First-principles data

Calculations on orthorhombic CSi2O6 (C222) with HSE06@PBE yield a calculated band gap of 7.90 eV. With rev-vdW-DF2, we obtain for VSn2S6 (P-3m1) (at 1 GPa) a calculated band gap of 0.00 eV.